orthorhombic HgCd3S3Te (space group Pmm2, #25), Cl on the S site (site 2 of 3), 16.7% Cl / DFT (r2SCAN) / lattice constant a 4.375 Å / unit-cell edge length b 4.362 Å / c 12.15 Å / doped-site bond distance d_avg, averaged over the 4 nearest neighbours 2.863 Å / relative variation of the volume per atom 4.461 %
CaSn2Bi2 (space group R-3m) / TM / calculated E_g 0.00 eV
orthorhombic Si4C3Ge (space group Amm2, #38), neutral Ge-site vacancy, 32-atom cell, from the pure elements / DFT (PBEsol) / E_f -0.71 eV
tetragonal Pt7CaSb2P2 (space group I4/mmm, #139) / SCAN+rVV10 / electronic density of states near the Fermi level (within about 0.4 eV) 0.348 states/eV per atom
monoclinic Sn6NiPd3 (space group P2_1/c, #14), neutral Sn-site vacancy (next to 1 Ni, 4 Pd and 4 Sn), 40-atom cell, from the pure elements / optPBE-vdW (remark: doubtful: it includes the strain energy of another functional's geometry) / E_f 0.96 eV
orthorhombic NiZr2Si3 (space group Fmmm, #69), neutral Si-site vacancy (site 2 of 2), 24-atom cell, from the pure elements / MS-PBEl (remark: doubtful: it includes the strain energy of another functional's geometry) / E_f 1.81 eV
Sr2MgRhO6 (space group I4/m), (100) surface, 5.5 Å film / PBEsol+DMFT (remark: not the ground state) / largest long-lived d-shell local moment in the paramagnetic state 0.765 Bohr magnetons / maximum equal-time d-shell moment 1.588 Bohr magnetons
tetragonal GaAl4Pt (space group P4/mmm, #123) / MACE-MPA-0 (machine-learned potential) / bulk modulus B 93 GPa
monoclinic Sn7Co2La3 (space group P2/m, #10), Zn on the Co site, 1 in 4 / SevenNet-l3i5 (machine-learned potential) / ΔE_sub 0.56 eV
orthorhombic Ru2Cl5I (space group Amm2, #38), neutral Cl-site vacancy (site 2 of 3), 32-atom cell, from the pure elements / DFT-LDA (remark: doubtful: it includes the strain energy of another functional's geometry) / E_f 3.49 eV
monoclinic V2HfO6 (space group C2/m, #12) / TPSSh / calculated widest gap in the density of states around E_F 1.779 eV / calculated highest occupied to lowest unoccupied eigenvalue gap 1.779 eV / largest local spin magnetic moment μ_spin 0.983 Bohr magnetons
tetragonal Pt9Ti2Zr (space group P4/mmm, #123), Hf on the Ti site, 1 in 4 / DFT (PBEsol) / ΔE_sub -0.81 eV